DFT results

Cs3Rb5Te4 [Pm] by GGA-PBEsol -> energy of formation -0.99 eV/atom
Ta2W5 [R-3m] by PET-MAD-S 1.6 (machine-learned potential) -> energy of formation -0.07 eV/atom
Sn2Si3C4Ge [I-4m2] by GGA-PBEsol -> energy of formation 0.41 eV/atom
SrPb2SnTe4 [P4/mmm] by r²SCAN+rVV10 -> energy of formation -0.81 eV/atom
BeMgP4Si2 [I-4] by r²SCAN -> energy of formation -0.44 eV/atom
HfRu2B2 [I4/mmm] by DFT-LDA -> energy of formation -0.48 eV/atom
AuGaScTi [P4mm] by HSE -> energy of formation -0.53 eV/atom
WMo8 [I4/mmm] by HSE -> energy of formation 0.00 eV/atom
Au2HgGeS2Se2 [C2] by HSE -> energy of formation -0.21 eV/atom
B8CdTa3 [P6/mmm] by r²SCAN-L (remark: doubtful: it includes the strain energy of another functional's geometry) -> energy of formation -0.37 eV/atom
MgPtSn [F-43m] by DFT-LDA -> energy of formation -0.62 eV/atom
BGa2NP2 [Cm] by rev-vdW-DF2 (remark: doubtful: it includes the strain energy of another functional's geometry) -> energy of formation -0.34 eV/atom
BaTiV2O8 [P-3m1] by MS0 (remark: doubtful: it includes the strain energy of another functional's geometry) -> energy of formation -2.93 eV/atom
Mo3S2Se6Ti [P3m1] by HSE06+D3(BJ) (remark: doubtful: it includes the strain energy of another functional's geometry) -> energy of formation -0.89 eV/atom
L12 Pd3Au [Pm-3m] by LAK -> energy of formation -0.08 eV/atom
Cu2S2SiTe [Cc] by PET-OMat-S (machine-learned potential) -> energy of formation -0.26 eV/atom
Ge2S3Se [Pm] by rev-vdW-DF2 -> energy of formation -0.27 eV/atom
AgLa5S8 [F-43m] by DFT-LDA -> energy of formation -1.90 eV/atom
AlGaTe5 [I-4] by PBEsol+D3(BJ)-ATM -> energy of formation -0.22 eV/atom
NiAs-type CuSn [P63/mmc] by vdW-DF-cx -> energy of formation -0.07 eV/atom
AlMg6Pd2 [P-3m1] by r²SCAN -> energy of formation -0.31 eV/atom
As2CsF8Rb [C2] by GGA-PBEsol -> energy of formation -2.42 eV/atom
CaV2Ga4 [I4/mmm] by r²SCAN+rVV10 -> energy of formation -0.37 eV/atom
Ca2AuZn6 [P-3m1] by HSE -> energy of formation -0.29 eV/atom